## amorphous In-Ga-Zn oxide (In:Ga:Zn = 10:1:1), O atom (neighbours In at 2.15 Å (which has 5 O), In at 2.16 Å (5 O), In at 2.16 Å (4 O), In at 2.52 Å (5 O); 2.48 Å from the defect) at an O vacancy holding one H (charge -1; as H on metal; the missing O was bonded to 3 In and 1 Ga; nearest metals In at 1.8 Å, Ga at 1.9 Å, In at 2.4 Å, In at 2.8 Å and In at 3.4 Å)
HSE06 ΔSCF on r²SCAN geometries results
remark: not checked against measurements; a learned potential made the glass; it may ionize in a larger cell; metals trap two of the electrons, and in HSE06 such forms are almost never as stable as charge +1; without the cell's charged background, about 0.2 eV higher per unit of positive charge
O 1s BE shift vs. mean O BE of the defect-free film: -0.25 eV

## α-Al₂O₃, Hf-vacancy pair (Hf_Al–V_Al), charge -2, atom: O with 3 Al at 1.75 to 1.84 Å, 2.1 Å from the defect
HSE06 ΔSCF on r²SCAN geometries results
remark: such values missed their lab check
O 1s BE shift vs. pristine crystal: -1.69 eV

## amorphous In-Ga-Zn oxide (In:Ga:Zn = 5:1:6), O atom (neighbours Ga at 2.07 Å (which has 4 O), In at 2.16 Å (4 O), In at 2.18 Å (5 O), Zn at 2.18 Å (5 O); 2.15 Å from the defect) at an O vacancy (charge 0; the missing O was bonded to 2 In and 1 Ga; nearest metals In at 1.6 Å, Ga at 1.7 Å, In at 2.4 Å, Zn at 3.3 Å and In at 3.6 Å)
LAK ΔSCF on r²SCAN geometries results
remark: not checked against measurements; a learned potential made the glass; it may ionize in a larger cell
O 1s BE shift vs. mean O BE of the defect-free film: 0.27 eV

## OH-terminated α-cristobalite SiO₂(101) bearing 4.9 single Si–OH groups per square nanometer, O atom (in Cl2HOV; bonded to H and V; accepting an H bond from O) of the adsorbed product of the step O-VCl3* + H2O + H2O → O-VCl2(OH)* + HCl + H2O (earlier: VCl4 binds at O-H and loses Cl as HCl), at a coverage of 0.61/nm²
r²SCAN ΔSCF on r²SCAN+rVV10 geometries results
remark: not checked against measurements; the product may have lower forms
O 1s binding energy shift relative to O bonded to 2 H in gas-phase H₂O: -1.99 eV
O 1s CLS in the initial-state approximation, relative to O bonded to 2 H in an isolated H₂O molecule: 1.13 eV
final-state effect on the O 1s core-electron binding energy shift from O bonded to 2 H in gaseous H₂O: -3.12 eV

## clean W(110) surface, O atom (bonded to N, and to W of the surface) of intact adsorbed N2O, at a coverage of 0.88/nm²
RPBE ΔSCF on r²SCAN+rVV10 geometries results
remark: not checked against measurements; at best metastable, as a reacted form is lower
O 1s BE shift (after adding the work function of the surface without adsorbates, reference: O attached to N in N₂O vapor): -6.25 eV

## SiO₂/4H-SiC (polar faces), O atom (bonded to 3 Si at 1.80 to 1.90 Å; 2.6 Å from the defect's centre; 0.4 Å into the 4H-SiC from the interface at the C face (000-1) of 4H-SiC) at a Si vacancy (charge +1; spin moment 1 μB; 1.4 Å into the 4H-SiC from the interface at the C face (000-1) of 4H-SiC) in a stack
PBEsol ΔSCF on HSE06 geometries results
remark: atoms' shifts narrowly missed their lab check; one small model of the interface; the mean of any spin-split line; atoms move off their sites; includes this model's interface dipole
O 1s binding energy shift relative to the average inside the defect-free amorphous SiO₂: 1.32 eV

## HfO2/SiO2 on Si(110), O atom (bonded to 4 Hf at 2.11 to 2.66 Å; 2.2 Å from the defect's centre; 1.7 Å into the amorphous HfO2 from the SiO2/HfO2 interface nearest the channel's upper face) at an O vacancy (charge +2; 3.5 Å into the amorphous HfO2 from the SiO2/HfO2 interface nearest the channel's upper face) in a stack
PBEsol ΔSCF on HSE06 geometries results
remark: atoms' shifts narrowly missed their lab check; one small model of the interface; includes a wider rearrangement of the stack; atoms move off their sites; the defect has rebonded away from its first site; a final state kept from drawing electrons into an empty level
O 1s core-level shift relative to the same atom in the defect-free structure: 0.25 eV
contribution of initial-state effects to the oxygen 1s XPS shift compared with the same atom without the defect: 0.33 eV
final-state (screening) contribution to the O 1s binding energy shift relative to the same atom in the defect-free structure: -0.08 eV

## amorphous indium gallium oxide with an atomic In:Ga ratio of 2:1, O atom (of a hydroxyl; neighbours Ga at 1.94 Å (which has 5 O), In at 2.26 Å (4 O), In at 2.50 Å (6 O); H at 0.983 Å; 0.98 Å from the defect) at interstitial H (charge -1; as a hydroxyl; nearest metals Ga at 2.5 Å, In at 2.7 Å, In at 2.8 Å, In at 3.0 Å and In at 3.1 Å)
LAK ΔSCF on r²SCAN geometries results
remark: a learned potential made the glass; it may ionize in a larger cell; metals trap two of the electrons, and in HSE06 such forms are almost never as stable as charge +1; includes a lasting rearrangement of the glass; without the cell's charged background, about 0.2 eV higher per unit of positive charge
O 1s BE shift vs. mean O BE of the defect-free film: 0.88 eV

## monoclinic HfO₂(010) film with Mo(110) top and bottom electrodes and 5.6 × 10¹⁴ cm⁻² of extra oxygen, O atom (bonded to 2 Hf at 2.00 to 2.07 Å and 1 Mo at 2.20 Å; 2.8 Å from the defect's centre; 2.0 Å into the monoclinic HfO2(010) from the electrode's outer plane) at Si on Mo's site (0.4 Å into the electrode from the electrode's outer plane) in a stack
PBEsol ΔSCF on r²SCAN geometries results
remark: atoms' shifts narrowly missed their lab check; one small model of the interface; includes a wider rearrangement of the stack; the shift's zero is unsure by a few tenths of an eV
O 1s core-level shift relative to the mean binding energy 3 to 5.5 Å from the metal in defect-free monoclinic HfO₂(010): -0.82 eV
initial-state O 1s binding-energy shift with respect to the mean peak position 3–5.5 Å from the metal in monoclinic HfO₂(010) without the defect: -0.25 eV
core-hole screening contribution to the O 1s BE shift, referenced to the average over sites 3–5.5 Å from the metal in defect-free m-HfO₂(010): -0.57 eV

## monoclinic HfO2(001) on amorphous SiO2, O atom (bonded to 3 Hf at 2.02 to 2.22 Å; 2.2 Å from the defect's centre; 3.1 Å into the monoclinic HfO2 from the interface) at an O vacancy (charge +2; 2.5 Å into the monoclinic HfO2 from the interface) in a stack
r²SCAN ΔSCF on HSE06 geometries results
remark: atoms' shifts narrowly missed their lab check; one small model of the interface
O 1s core-level shift relative to the same atom in the defect-free structure: 0.92 eV

## SiO₂/Si(001) structure after nitridation, added O atom (bonded to 1 H at 0.96 Å and 1 Si at 1.69 Å with an angle of 110°; 0.9 Å into the Si from the interface) at a regular Si-Si bond with added H and OH (charge 0; 1.0 Å into the Si from the interface) in a stack
PBEsol ΔSCF on HSE06 geometries results
remark: atoms' shifts narrowly missed their lab check; one small model of the interface; includes this model's interface dipole
O 1s binding energy shift relative to the average inside the defect-free amorphous SiO₂: -0.43 eV
initial-state contribution to the O 1s core-level shift relative to the mean line position inside defect-free amorphous SiO₂: 0.46 eV
screening contribution to the O 1s binding-energy shift with respect to the average inside the a-SiO₂ without the defect: -0.89 eV

## amorphous HfO2 on monolayer WS2, O atom (bonded to 3 Hf at 2.01 to 2.17 Å; 2.5 Å from the defect's centre; 4.1 Å into the amorphous HfO2 from the interface) at an O vacancy (charge 0; 3.2 Å into the amorphous HfO2 from the interface) in a stack
HSE06 ΔSCF on HSE06+D3(BJ) geometries results
remark: atoms' shifts narrowly missed their lab check; one small model of the interface
O 1s binding energy shift relative to the average inside the defect-free amorphous HfO₂: -0.02 eV

## amorphous gallium zinc oxide with an atomic Ga:Zn ratio of 5:1, O atom (neighbours Ga at 1.84 Å (which has 4 O), Ga at 1.88 Å (5 O), Ga at 1.93 Å (5 O)), melt-quench model no. 8, without defects
r²SCAN ΔSCF results
remark: not checked against measurements; a learned potential made the glass
O 1s BE shift vs. mean O BE of the defect-free film: -0.21 eV

## baddeleyite (ZrO₂), Cl-vacancy pair (Cl_O–V_O), charge -1, on the O site with 3 Zr at 2.05 to 2.16 Å, atom: O with 4 Zr at 2.16 to 2.30 Å, 3.0 Å from the defect
HSE06 ΔSCF on r²SCAN geometries results
remark: such values missed their lab check
O 1s core-level shift relative to the same site in the perfect crystal: -0.48 eV
O 1s core-level binding energy shift relative to the average over O sites in the perfect crystal: -0.23 eV

## amorphous ZrO₂ on an amorphous Al₂O₃ substrate, O atom (bonded to 3 Al at 1.73 to 1.87 Å; 2.7 Å from the defect's centre; 5.7 Å into the amorphous Al2O3 from the interface) at an O vacancy (charge 0; 4.2 Å into the amorphous Al2O3 from the interface) in a stack
PBEsol ΔSCF on HSE06 geometries results
remark: atoms' shifts narrowly missed their lab check; one small model of the interface; includes this model's interface dipole
O 1s binding energy shift relative to the average inside the defect-free amorphous ZrO₂: 0.66 eV
initial-state contribution to the O 1s core-level shift relative to the mean line position inside defect-free amorphous ZrO₂: -0.50 eV
screening contribution to the O 1s binding-energy shift with respect to the average inside the a-ZrO₂ without the defect: 1.16 eV

## amorphous InGaZnO₄, O atom (neighbours Ga at 1.85 Å (which has 3 O), Zn at 1.87 Å (4 O), In at 2.05 Å (5 O); 3.52 Å from the defect) at an O vacancy holding one H (charge -1; as H on metal; the missing O was bonded to 1 In, 2 Ga and 1 Zn; nearest metals Zn at 1.9 Å, Ga at 1.9 Å, In at 2.5 Å, Ga at 2.9 Å and Ga at 3.1 Å)
HSE06 ΔSCF on r²SCAN geometries results
remark: not checked against measurements; a learned potential made the glass; it may ionize in a larger cell; metals trap two of the electrons, and in HSE06 such forms are almost never as stable as charge +1; includes a lasting rearrangement of the glass; without the cell's charged background, about 0.2 eV higher per unit of positive charge
O 1s BE shift vs. mean O BE of the defect-free film: -0.56 eV